Calculated properties

| formula | symmetry | case | method | remark | result |
|---|---|---|---|---|---|
| clean copper (111) surface | - | reaction Hf(NO3)4 → HfN4O12* (with its ring open) at a full inhibitor layer of aniline (bound by aniline → C6H6N* + ½ H2; 5.4 per nm²), supercell area 1.48 nm², p_gas = 10 Pa | transition-state theory on optB88-vdW//r²SCAN+rVV10 | not checked against measurements; a surface atom is drawn up, over an unknown barrier; an unconfirmed saddle; its electronic state is in doubt; the product can fall back, so it assumes a further step that takes 1 s; with estimated vibrations | base-10 logarithm of the per-site net rate in s⁻¹ at 150 °C, assuming no competing reactions -10.5; base-10 logarithm of the per-site net rate in s⁻¹ at 250 °C, assuming no competing reactions -11.2; base-10 logarithm of the per-site net rate in s⁻¹ at 350 °C, assuming no competing reactions -11.6 |
| dissociative electron attachment to gas-phase Mo(O)H2 yielding MoH2⁻ + O | - | - | B2GP-PLYP-D3(BJ)//ωB97X-D3(BJ) | not checked against measurements | reaction threshold energy from thermochemistry at 0 K 5.71 eV |
| gas-phase dissociative electron attachment e⁻ + AlMe2(NH3) → AlMe(NH3) + CH3⁻ | - | - | r²SCAN-D4//ωB97X-D3(BJ) | not checked against measurements | reaction threshold energy from thermochemistry at 0 K 2.53 eV |
| slab model of the orthorhombic Pbcn ZrO2 (100) surface (free-standing, 6 cation layers) | - | +3% biaxially strained bare slab, indexed to a 5.0 × 5.6 × 5.2 Å cell | PBEsol on r²SCAN+rVV10 geometries | not checked against measurements; the Pbcn crystal isn't quite a minimum | surface formation energy (mean of both faces, relative to the equally strained crystal) 1.61 J/m^2; energy above the unstrained bulk P21/c phase 693.1 meV per cation; magnitude of the vacuum-level offset between the two faces 0.00 eV |
| amorphous SiO2 with 4.1×10¹⁴ OH/cm² | - | reaction O-H* + Mo(NMe2)4 → O-Mo(NMe2)3* + HNMe2 (Mo(NMe2)4 = tetrakis(dimethylamido)molybdenum), in-plane cell area 1.45 nm² | ωB97M-V//r²SCAN+rVV10 | not checked against measurements; one patch of a glass that a learned potential made; the slab has a lower form | ΔEr for non-interacting reactants going to non-interacting products -1.29 eV |
| alpha-aluminum(III) oxide | R-3c, rhombohedral | Hg at the Al position, most stable geometry for each charge state | r2SCAN meta-GGA | not checked against measurements | defect relaxation volume in charge state -1 at EF = E_VBM 14.4 Å^3; ΔV_rel (q = -1, EF = EC) 6.5 Å^3; strain derivative of the defect formation energy, dE_f/dε, for biaxial tension in the (001) plane, q = -1, EF at the VBM -526 meV/%; rate of change of formation energy with axial tensile strain, stress applied along [100] only, charge -1, electron chemical potential at the valence band maximum -186 meV/% |
| O-site Cl dopant in low-density a-InGaZnO4 (4.75 g/cc) | - | parent site O, CN = 3: Ga (1.80 Å), Zn (1.91 Å), Zn (2.10 Å) | HSE06 hybrid DFT | a learned potential made the glass; not checked against measurements; one site in one model | trap depth Ec − Et (-/+) -0.39 eV |
| V adatom on a free-standing 1H-MoSe2 monolayer containing a single top-layer Se vacancy | - | - | rev-vdW-DF2 on r²SCAN+rVV10 geometries | not checked against measurements; from below, a trap on the path costs more to leave | Ea for penetration of the sheet from above, from the landing site 2.25 eV; ΔE‡ for upward passage through the sheet, relative to the landing site on the lower face 0.17 eV |
| diamond cubic elemental silicon | Fd-3m, cubic | Al at a substitutional site next to Pt at a substitutional site, charge 0, spin 1/2, about C1 symmetry, nucleus: Si with 1 Pt at 2.34 Å and 3 Si at 2.34 to 2.39 Å, 4.02 Å from the atom with the most spin | r²SCAN on HSE06 geometries | the isotropic part lacks core polarization | isotropic hyperfine interaction with the ²⁹Si nucleus -26.3 MHz; ²⁹Si dipolar hyperfine coupling T (A∥ = a_iso + 2T) -8.44 MHz |
| acetylacetone (enol) adsorbed on bare NiSi(010), in the setting Pnma, whose b is the shortest axis | - | adsorbed as the whole molecule, 0.89 per square nanometre | r²SCAN+rVV10 | the thin slab distorts; the surface is metastable, as it has a lower form | q_ads (Bader, net) -1.62 e; work function change upon adsorption -0.95 eV |
| the gas-phase ion-pair formation e⁻ + CdMe → Cd⁺ + CH3⁻ + e⁻ | - | - | ωB97M-V//ωB97X-D3(BJ) | not checked against measurements | reaction threshold energy from thermochemistry at 0 K 9.21 eV |
| Ga-doped tetragonal (P42/nmc) ZrO2 with Ga on 12.5% of cation sites and compensating vacancies on 3.12% of O sites | - | lattice-matched to the polar phase's (111) plane under +2% biaxial strain, own minimum-energy orientation, cation disorder from a single Zr28Ga4O62 SQS | GGA-PBEsol | not checked against measurements; the tetragonal cell is distorted, and is tetragonal only on average | pseudocubic lattice parameter, shortest axis 5.095 Å; intermediate-length cell edge in the pseudocubic setting 5.102 Å; longest pseudocubic axis 5.214 Å |
| amorphous In-Ga-Zn oxide (In:Ga:Zn = 10:1:1) | - | In atom (bonded to 6 O; 3.31 Å from the defect) at an O vacancy holding one H (charge +1; as H on metal; the missing O was bonded to 3 In; nearest metals In at 1.9 Å, In at 2.2 Å, In at 2.8 Å, In at 3.3 Å and In at 3.6 Å) | LAK on r²SCAN geometries | such values missed their lab check, which had only other elements; a learned potential made the glass | ¹¹⁵In C_Q 178 MHz |
| clean monoclinic HfO2(-111) surface | - | O atom (in OH; bonded to H, and to Hf of the surface; accepting an H bond from O) of reacted H2O (split into OH (on Hf) and H (on O)), adsorption density 0.76 nm⁻² | r²SCAN ΔSCF on r²SCAN+rVV10 geometries | its lab check passed, but had no case like this; other products may be lower | O 1s binding energy (referenced to the vacuum level of the adsorbate-free surface, calibrated to one measured line) 536.11 eV; oxygen 1s core-electron binding energy shift (ΔCEBE) from the same level in the substrate 0.62 eV; initial-state contribution to the O 1s core-level shift relative to the substrate peak -0.55 eV; relaxation contribution to the O 1s chemical shift with respect to the substrate peak 1.17 eV |
| β-gallium sesquioxide | C2/m, monoclinic | N at the O position next to a Ga vacancy, charge -1, spin 1/2, on the Ga site with 4 O at a mean 1.84 Å and the O site with 3 Ga at a mean 1.87 Å, about C1 symmetry, nucleus: O with 3 Ga at 1.89 to 1.94 Å, 2.62 Å from the atom with the most spin | PBEsol on HSE06 geometries | this charge is never the stable one | ¹⁷O hyperfine coupling (Axx + Ayy + Azz)/3 -11.5 MHz; anisotropic ¹⁷O hyperfine coupling constant b (A∥ = a + 2b) -5.09 MHz; eQV_zz/h at the ¹⁷O nucleus 2.93 MHz; Voronoi spin population of the atom 0.031 electrons |
| Br atom adsorbed on the Si-terminated Mo5Si3(110) surface | - | - | rev-vdW-DF2 | - | shortest Br-Mo distance (adsorbate Br, surface Mo) 2.63 Å |